Calculated properties

## cubic ZnS(110)/cubic CdSe(110) interface
r2SCAN+rVV10 results
work of separation: 0.25 J/m^2
d_min (film–substrate): 2.52 angstrom
interface dipole: 0.06 eV

## RuAl/Cd2SeTe(110) contact
r2SCAN results
interfacial energy: 1.06 J/m^2

## WC(10-10)/PbZrO3(001) interface
r2SCAN+rVV10 results
remark: this method failed a lab check: work of separation
work of separation: 1.52 J/m^2

## Gd5Si3/6H-SiC(000-1) contact
r2SCAN results
interfacial energy: 1.48 J/m^2

## a-Nb0.6Zr0.4O2.3 on top of 4H-SiC
dielectric-dependent PBE0 results
remark: a learned potential made the glass
calculated band-gap energy of the gate insulator: 5.175 eV

## Fe in place of Al, Ga or In at the interface of In0.5Al0.5As on In0.5Ga0.5As(001), 1.44×10¹⁴ per cm²
HSE06 results
segregation energy E_seg from the In0.5Ga0.5As interior: 0.01 eV
segregation energy E_seg from the In0.5Al0.5As interior: -0.05 eV
site-energy difference ΔE (In0.5Al0.5As interior − In0.5Ga0.5As interior): 0.05 eV
shift of the VBO and CBO (In0.5Al0.5As − In0.5Ga0.5As): 0.00 eV

## a-ZrO2 with a largely disordered Sc3Nb metal gate, interfacial oxygen 7 nm⁻²
r2SCAN results
remark: a learned potential made the glass; this method failed its lab check
effective work function (EWF): 3.354 eV

## substitutional Bi on the Si site at the MoSi2(001)/Si(110) interface, at a coverage of 1.59 × 10¹⁴ atoms cm⁻²
HSE06 results
remark: the contact is strongly strained; the reference site may not be converged; an idealized interface; the same calculation in r2SCAN failed its lab check
energy of segregation from the silicon interior to the interface: -1.15 eV
segregation energy E_seg from the MoSi2 interior: -2.80 eV
site energy inside MoSi2 with respect to that inside Si: 1.65 eV